Computed values

| crystal | symmetry | system | functional | remark | result |
|---|---|---|---|---|---|
| GaN (gallium mononitride) | - | S–F defect pair (S_{N}–F_{N}), total magnetic moment 1 μB for q = +2 and 0 μB for q = +1 | HISS | one charge is never the lowest (negative U); the pair isn't bound at some charges; this method missed its lab check | (+1/+2) CTL above the VBM 1.97 eV; (+1/+2) CTL below the CBM 2.09 eV |
| antiferroelectric lead(II) zirconate | - | substitutional vanadium on the Pb site, 4h lattice site, first shell of 8 O atoms, mean neighbour separation 2.73 Å | G₀W₀@r2SCAN + r2SCAN relaxation energies | less sure for a partly filled d or f shell; the host's gap is unsure; not converged with the cell's size; not checked against measurements | (+2/+3) CTL above the VBM 1.67 eV |
| 4H-SiC | P63mc | S on C's site next to interstitial H, on the quasi-cubic site of C, net spin 0 μB at charge +3 and 1 μB at charge +2 | DFT-HSE06 | it has rearranged away from the named sites; one charge is never the lowest (negative U); the pair isn't bound at some charges | (+2/+3) CTL above the VBM 1.53 eV; (+2/+3) CTL below the CBM 1.61 eV |
| rock-salt lead monosulfide | - | substitutional Au on the Pb site (Au_{Pb}) | DD-RSH-CAM + a hydrogenic model with r2SCAN's band mass | spin-orbit coupling matters here, and is left out; less sure for a partly filled d or f shell; this method missed its lab check | acceptor ionization energy (-1/0) 0.00 eV; (-1/0) CTL below the CBM 0.59 eV |
| Zn on Sn's site beside a vacancy of S in free-standing monolayer 1T-SnS2 | - | - | dielectric-dependent range-separated hybrid r2SCAN | such values missed their lab check | acceptor ionization energy (-1/0) 3.10 eV; (-1/0) CTL below the CBM 0.48 eV; (0/-1) charge transition level relative to the vacuum level -4.92 eV |
| Al8SbAs7 | F-43m | substitutional K on the Al site (K_{Al}), ordered alloy, 16e Wyckoff site, 4-fold As coordination, average bond length 2.48 Å | r2SCAN with HSE06 band edges + a polaron self-interaction correction | - | (-2/-1) CTL above the VBM 1.32 eV; (-2/-1) CTL below the CBM 0.33 eV |
| In3AlAs4 | P-43m | interstitial Pd, an ordered alloy | DD-RSH-CAM | a lower state may be missing; spin-orbit coupling matters here, and is left out; less sure for a partly filled d or f shell; this method missed its lab check | (0/+1) CTL above the VBM 0.17 eV; donor ionization energy (0/+1) 0.99 eV |
| adjacent Mn_W–O_Se complex in free-standing monolayer 2H-WSe2 | - | - | rev-vdW-DF2 | its spin or shape changed in this method; such values missed their lab check | (0/+1) CTL above the VBM 0.23 eV; donor ionization energy (0/+1) 1.37 eV; (+1/0) charge transition level relative to the vacuum level -5.09 eV; acceptor ionization energy (-1/0) 1.29 eV; (-1/0) CTL below the CBM 0.30 eV; (0/-1) charge transition level relative to the vacuum level -4.02 eV |
| orthorhombic tritantalum pentanitride | - | substitutional B on the N site (B_{N}), at the 4c position, 4 × Ta at ⟨d⟩ = 2.14 Å | G₀W₀@r2SCAN + r2SCAN relaxation energies | a charge may not be stable; not converged with the cell's size; not checked against measurements | (+4/+5) CTL above the VBM 1.11 eV |
| alpha-quartz silicon(IV) oxide | P3221 | O–Hf defect pair (O_{i}–Hf_{Si}), ground-state configuration in each charge state | DD-r2SCAN | not checked against measurements | acceptor ionization energy (-1/0) 5.15 eV; pressure derivative of the (0/-1) level position above the valence-band maximum 10 meV/GPa; linear pressure coefficient of E_CBM − ε(0/-1) 119 meV/GPa |
| Si2CN4 (silicon carbodiimide nitride) | Aea2 | substitutional Mo on the Si site (Mo_{Si}) | r2SCAN with HSE06 band edges | less sure for a partly filled d or f shell; an unsure finite-size correction; the carriers may be the host's own; a charge may not be stable; the host's gap may be too narrow | (-3/-2) CTL above the VBM 5.32 eV; (-3/-2) CTL below the CBM 0.46 eV |
| InAl7N8 | Cm | substitutional Ba on the In site (Ba_{In}), ordered alloy | DFT-HSE06 | the host's gap may be too narrow; not checked against measurements | (0/+1) CTL above the VBM 1.05 eV; donor ionization energy (0/+1) 3.49 eV; acceptor ionization energy (-1/0) 1.75 eV; (-1/0) CTL below the CBM 2.79 eV |